Computed values

V5Mo3 [P4/mmm], (110) surface plane, slab thickness = 6.4 Å / r²SCAN / surface energy: 2.84 J/m2
Ba6Mg2In [Fmmm], (100) surface, 12.1 Å film / PBEsol / surface energy: 0.42 J/m2
ScCuOS [P4/nmm], (100) surface plane, slab thickness = 12.6 Å / PBEsol / surface energy: 0.95 J/m2
CaCoNiSi2 [I-4m2], (100) surface plane, slab thickness = 7.7 Å / optB86b-vdW (remark: doubtful: it includes the strain energy of another functional's geometry) / surface energy: 1.81 J/m2
Mg2Pd2In3 [C2/m], (110) surface, 7.8 Å film / LDA (remark: doubtful: it includes the strain energy of another functional's geometry) / surface energy: 0.89 J/m2
Nb5Se4 [I4/m], (001) surface plane, slab thickness = 3.4 Å / HSE06 (remark: doubtful: it includes the strain energy of another functional's geometry) / surface energy: 1.33 J/m2
PbTe (lead(II) telluride) [P63/mmc], (11-20) surface plane, slab thickness = 6.7 Å / r²SCAN / surface energy: 0.45 J/m2
In2GeTe6 [C2/c], (010) surface plane, slab thickness = 13.4 Å / PBEsol / surface energy: 0.27 J/m2
Fe7Ga3 [C2/m], (100) surface plane, slab thickness = 12.7 Å / BEEF-vdW (remark: doubtful: it includes the strain energy of another functional's geometry) / surface energy: 1.74 J/m2
Pd5Ag2 [C2/c], (110) surface, 9.0 Å film / vdW-DF3-opt1 (remark: doubtful: it includes the strain energy of another functional's geometry) / surface energy: 1.82 J/m2
HfZrBi [I4mm], (100) surface, 11.2 Å film / MACE-MPA-0 (machine-learned potential) / surface energy: 1.37 J/m2
HfTiMoNi [P4mm], (110) surface, 9.0 Å film / vdW-DF-C09 / surface energy: 2.61 J/m2